Calculated properties

According to PET-OMat-S (machine-learned potential), Li$_2$Be$_2$CTe in P4mm (remark: doubtful: it relaxed to a cell whose proportions differ from the given one's by over 8%) has a lowest optical-branch frequency at the BZ center (negative for an imaginary mode) of 116.2 cm⁻¹. At the GGA-PBEsol level, YPt2InSb in P4/nmm shows a lowest optical-branch frequency at the BZ center (negative for an imaginary mode) of -59.27 cm⁻¹.